{"compound": "N adatom on Rh(111) precovered with 6.0 N atoms per nm²", "system": "slab area 1.01 × 10⁻¹⁴ cm² per cell", "method": "r2SCAN+rVV10//rev-vdW-DF2", "remark": "the same calculation in rev-vdW-DF2 missed its lab check on clean surfaces; the layer rearranges into a lower form than its reference; the slab's lower magnetic state isn't used", "ΔE_form (ref. NH3(g) and H2(g)) [eV]": 1.20, "ΔE_ads relative to the clean surface (positive = weaker adsorption) [eV]": 0.85}